## BaCuSn2 in R-3m
GGA-PBEsol results
lowest optical phonon at the zone centre (negative if imaginary): 75.57 cm⁻¹
resistivity from phonons at 300 K (in the basal plane): 19.74 μΩ cm
resistivity from phonons at 300 K (along c): 33.13 μΩ cm
electron-phonon coupling constant λ: 0.312
electrons' mean free path at 300 K: 10.68 nm

## nickel disilicide in Fm-3m, no. 225, +1% equibiaxial strain in (001)
HSE results
lowest optical phonon at the zone centre (negative if imaginary): 307.1 cm⁻¹

## MoCo2Au2 in P-3m1, no. 164
HSE results
lowest optical phonon at the zone centre (negative if imaginary): 31.19 cm⁻¹

## K2TlAsBr6 in R3, no. 146
r²SCAN results
lowest optical phonon at the zone centre (negative if imaginary): 34.16 cm⁻¹
mean electronic relative permittivity: 4.259
long-wavelength refractive index (mean over directions): 2.064

## Ge7C9 in P3m1, no. 156
GGA-PBEsol results
lowest optical phonon at the zone centre (negative if imaginary): 62.32 cm⁻¹

## CaMnAs in P4/nmm, no. 129, lattice fixed to that of BaMnAs
rVV10 results
lowest optical phonon at the zone centre (negative if imaginary): 91.06 cm⁻¹

## Mg6SeSTe4 in C2/m
GGA-PBEsol results
lowest optical phonon at the zone centre (negative if imaginary): 48.12 cm⁻¹

## Ba2MgIn3 in Cm, no. 8, at a pressure of 2 GPa
r²SCAN results
lowest optical phonon at the zone centre (negative if imaginary): 61.19 cm⁻¹